## Mo(HF)NF4(ads) on β-Mo2N(001) (Mo/N-term.)
rev-vdW-DF2 results
remark: some starts fell apart, so it may be short-lived
shortest bond from adsorbate Mo to surface Mo: 2.53 Å
shortest bond from adsorbate F to surface Mo: 2.13 Å
shortest bond from adsorbate N to surface Mo: 2.02 Å
longest Mo-F bond length within the adsorbate: 2.33 Å
F-H bond length within the adsorbate: 0.96 Å
Mo-N bond length within the adsorbate: 2.02 Å

## Cd–Te pair (neutral atoms, isolated), lowest state found, impact parameter b = 0, vs. Ecm
scalar-relativistic CCSD(T) results
remark: not checked against measurements
distance of closest approach (at 1 eV): 2.121 Å
distance of closest approach (at 3 eV): 1.981 Å
distance of closest approach (at 10 eV): 1.756 Å
distance of closest approach (at 30 eV): 1.511 Å
distance of closest approach (at 100 eV): 1.234 Å

## amorphous 1:1:2 indium-gallium-zinc oxide, O atom (bonded to 1 In and 3 Zn at 1.92 to 2.19 Å), defect-free, melt-quenched sample 3
r2SCAN with semicore states results
remark: such values missed their lab check; a learned potential made the glass
quadrupole coupling C_Q of ¹⁷O: 1.22 MHz

## clean (110)-oriented NiAl surface, surface Ni atom (bonded to H, 6 Al and 4 Ni; 0.2 Å below the adsorbate-free surface's top heavy atom; one of 2 alike) beside reacted SiH(NMe2)3 (split into C6H18N3Si (on Al and Ni) and H (on Ni)), coverage 1.08 × 10¹⁴ cm⁻²
r2SCAN+rVV10 results
remark: other products may be lower
bond length Ni-H: 1.67 Å
shortest bond length Ni-Al: 2.37 Å
longest bond length Ni-Al: 2.54 Å
shortest bond length Ni-Ni: 2.68 Å
longest bond length Ni-Ni: 2.91 Å

## gaseous Ru(acac)2(CO), name: bis(acetylacetonato)(carbonyl)ruthenium
binary-encounter-Bethe (BEB) theory on Hartree-Fock orbitals with an ωB97M-V threshold results
remark: not checked against measurements; Hartree-Fock's electronic state may differ from DFT's
peak total electron-impact ionization cross section: 35.0 Å²
electron energy at the peak of the ionization cross section: 84 eV

## gas-phase reaction SnMe3(NCO) → SnMe3 + NCO
a collision-limit estimate on PBE0-D3(BJ) results
remark: not checked against measurements
log10 of an upper bound on the high-pressure rate constant in s⁻¹ (200 °C): -26.5
log10 of an upper bound on the high-pressure rate constant in s⁻¹ (300 °C): -18.7
log10 of an upper bound on the high-pressure rate constant in s⁻¹ (400 °C): -13.3

## amorphous In-Ga-Zn oxide (In:Ga:Zn = 5:1:3), O atom (bonded to 3 In and 1 Zn at 1.99 to 2.54 Å), defect-free, quenched sample 4
HSE06 on r2SCAN geometries results
remark: such values missed their lab check; a learned potential made the glass; the sign means little, as η is near 1
quadrupole coupling C_Q of ¹⁷O: -2.87 MHz

## freestanding (11-20)-oriented α-Al2O3 (corundum structure, R-3c) film 6 cation layers thick, indices for (a, b, c) = (4.8, 4.8, 13.0) Å, 4 H2O(ads) per 36 Å² on each side
one-shot HSE06 on r2SCAN+rVV10 orbitals and geometries results
remark: not checked against measurements
energy relative to the bulk α (corundum, R-3c) phase and free H2O at 0 K: -46.3 meV per cation

## gas-phase reaction SnMe3I → SnMe3 + I
a collision-limit estimate on ωB97M-V//PBE0-D3(BJ) results
remark: not checked against measurements
log10 of an upper bound on the high-pressure rate constant in s⁻¹ (200 °C): -15.0
log10 of an upper bound on the high-pressure rate constant in s⁻¹ (300 °C): -9.5
log10 of an upper bound on the high-pressure rate constant in s⁻¹ (400 °C): -5.6

## twin boundary on the (111) plane of β-Ga2O3
r2SCAN results
radius of the largest interstitial hole, to the nearest nucleus: 2.03 Å

## bare Si(100) in the p(2×2) buckled-dimer reconstruction, C atom (bonded to 3 H and C; C-C 1.53 Å; one of 2 alike) of intact adsorbed AlEt3, coverage 0.85 × 10¹⁴ cm⁻²
HSE06 ΔSCF on r2SCAN+rVV10 geometries results
remark: its lab check passed, but had no case like this; at best metastable, as a reacted form is lower
core-level C 1s binding energy (from the vacuum level of the adsorbate-free surface, calibrated to one measured line): 288.92 eV

## the gas-phase dissociative electron attachment e⁻ + ZnEt(NHtBu) → Zn(NHtBu)⁻ + C2H5
B2GP-PLYP-D3(BJ)//ωB97X-D3(BJ) results
remark: not checked against measurements
thermochemical threshold energy at 0 K: 1.69 eV

## V_Rh on the Rh/Si-terminated (010) surface of MnP-type RhSi, bulk-truncated surface
RPBE + transition-state theory with r2SCAN vibrations results
remark: the same calculation in r2SCAN missed its lab check on pure metals' adatoms
log10 of the defect's own diffusion coefficient in cm²/s at 300 °C (along [100]): -8.2
log10 of the surface mass-transport diffusivity δD in cm³/s at 100 °C (along [100], stoichiometric crystal): -29.1
log10 of the surface mass-transport diffusivity δD in cm³/s at 300 °C (along [100], stoichiometric crystal): -21.6
log10 of the surface mass-transport diffusivity δD in cm³/s at 400 °C (along [100], stoichiometric crystal): -19.6

## clean (110)-oriented RuAl surface, surface Ru atom (bonded to 6 Al and 4 Ru, and to C and Co of the adsorbate; 0.2 Å above the adsorbate-free surface's top heavy atom; one of 2 alike) beside reacted dicobalt hexacarbonyl tert-butylacetylene (split into C10H9Co2O4 (on Al and Ru), 2 × CO (on Ru) and H (on Ru)), coverage 1.00 × 10¹⁴ cm⁻²
r2SCAN+rVV10 results
remark: other products may be lower
shortest bond length Ru-Al: 2.53 Å
longest bond length Ru-Al: 2.75 Å
shortest bond length Ru-Ru: 2.97 Å
longest bond length Ru-Ru: 3.12 Å
bond length Ru-C (to the adsorbate): 1.87 Å
bond length Ru-Co (to the adsorbate): 3.07 Å

## fluorine interstitial (F_i) in amorphous In-Ga oxide with In:Ga = 1:1, site where it relaxes to a fluoride ion in the -1 charge state, F coordinated to two Ga (2.02, 2.06 Å) and one In (2.40 Å), Fermi level at the CBM, referenced to ½F2
r2SCAN results
remark: a learned potential made the glass; not checked against measurements; one site in one model
formation energy (charge -1): -2.94 eV

## amorphous Ta2O5 with 4.7 OH per nm², H2 adsorbed on a full inhibitor layer of acetylacetone (enol) (bound by Hacac + OH* → C5H7O2* + H2O; 3.1 per nm²), 1.27 nm² cell
HSE06-D3(BJ)//r2SCAN+rVV10 results
remark: r2SCAN+rVV10 missed its lab check on layers' densities and losses; one patch of a glass that a learned potential made; the slab has a lower form
molecular adsorption energy (negative if bound): -0.12 eV

## CF3C(O)2CHC(CF3)O* dissociation into CHC(CF3)O* and CF3C(O)O* on Ru(0001)
rev-vdW-DF2 results
remark: this method missed its lab check
activation barrier from the adsorbed reactant: 0.52 eV

## free-standing rs-MgO(100) (bulk space group Fm-3m, thickness of 8 cation layers), 2×2 supercell, 2 HF adsorbed on each surface per 35 Å² cell
one-shot HSE06 on r2SCAN+rVV10 orbitals and geometries results
remark: not checked against measurements; sensitive to the arrangement of H; the k-mesh can miss a band edge
ionisation energy (mean of both faces): 7.38 eV
electron affinity (mean of both faces): 1.48 eV
calculated band gap (counting any surface states): 5.90 eV

## the reaction Ir(C2H4)2(Cp)* → Ir(C2H4)(Cp)* + C2H4* on Al/Ir-terminated IrAl(110)
optB88-vdW//rev-vdW-DF2 results
remark: the same calculation in rev-vdW-DF2 missed its lab check; only an estimate, as no saddle converged
activation barrier from the adsorbed reactant: 2.03 eV
energy of the transition state relative to the gas-phase reactant: 1.31 eV

## a single Cu adatom on hydroxylated monoclinic HfO2(-111), with 2.3 terminal OH and 2.3 bridging OH per nm², unreacted with the surface
r2SCAN+rVV10 results
remark: this method missed its lab check
binding energy against the free atom (positive if bound): 1.42 eV

## gas-phase dissociative ionization e⁻ + SiMe2F → SiMeF + CH3⁺ + 2 e⁻
B2GP-PLYP-D3(BJ)//ωB97X-D3(BJ) results
remark: not checked against measurements
thermochemical threshold energy at 0 K: 12.13 eV

## oxidative addition Ru(tmm)(CO)2(g) + NH3(g) → RuH(NH2)(tmm)(CO)2(g), tmm: trimethylenemethane
transition-state theory with Eckart tunneling on CCSD(T)//ωB97X-D3(BJ) results
remark: the same calculation in ωB97M-V missed its lab check on rates; may be far slower at low pressure; the pair may be trapped as a complex; its basis overbinds saddles with such heavy atoms, so the barrier is probably too low
log10 of the rate constant in cm³ molecule⁻¹ s⁻¹ (100 °C, high-pressure limit): -25.4
log10 of the rate constant in cm³ molecule⁻¹ s⁻¹ (200 °C, high-pressure limit): -22.9
log10 of the rate constant in cm³ molecule⁻¹ s⁻¹ (300 °C, high-pressure limit): -21.2
log10 of the rate constant in cm³ molecule⁻¹ s⁻¹ (400 °C, high-pressure limit): -20.0

## the gas-phase dissociative electron attachment e⁻ + InEt2(hmds) → InEt(hmds)⁻ + C2H5, hmds: bis(trimethylsilyl)amido
r2SCAN-D4//ωB97X-D3(BJ) results
remark: not checked against measurements
thermochemical threshold energy at 0 K: 0.35 eV

## unfunctionalized TiN(100), ordered monolayer of the phosphonic acid C12H11O3P (R-PO(OH)2 → RPO3H* + ½ H2, R = biphenyl-4-yl)
r2SCAN+rVV10 on rev-vdW-DF2 geometries results
remark: this kind of calculation missed its lab check
packing density with the lowest energy per molecule (out of 3.2, 3.74 and 4.48): 3.74 molecules/nm²